{"compound": "Co5 Cr1 Ga4", "space_group": "P4/mmm", "method": "optPBE-vdW", "magnetization M [μB per atom]": 0.4}
{"compound": "Fe1 Sc1 Si1 (100) surface", "space_group": "I4/mmm", "system": "3.8 Å thick", "method": "r2SCAN meta-GGA", "magnetization M [μB per atom]": 0.9}
{"compound": "Cu6 Mn1 Pt2 (100) surface", "space_group": "C2/m", "system": "10.5 Å thick", "method": "r2SCAN meta-GGA", "remark": "not the ground state", "magnetization M [μB per atom]": 0.5}
{"compound": "Nb1 O4 V1 (010) surface", "space_group": "Pbcn", "system": "17.2 Å thick", "method": "r2SCAN meta-GGA", "magnetization M [μB per atom]": 0.3}
{"compound": "Al1 Co2 Ru1", "system": "thin film exposing the (110) face, thickness ~8 Å, Pt replacing the outermost Al atoms", "method": "DFT (PBEsol)", "magnetization M [μB per atom]": 1.1}
{"compound": "Co5 Fe1 Zr6", "space_group": "Cmmm", "method": "BEEF-vdW", "magnetization M [μB per atom]": 0.4}
{"compound": "Fe1 Ge1 Yb1", "space_group": "C2/m", "method": "PBEsol+SOC", "remark": "4f moments left out", "magnetization M [μB per atom]": 0.3}
{"compound": "Co1 Cr3 (001) surface", "space_group": "Cmcm", "system": "8.0 Å thick", "method": "BEEF-vdW", "remark": "doubtful", "magnetization M [μB per atom]": 0.6}